Compound, Functional, Remark, Total dielectric constant (electronic + ionic)
"a-Si0.587C0.413:H (25 at.% H, 2.087 g/cc)", DFT (r2SCAN), a learned potential made the glass, 8.55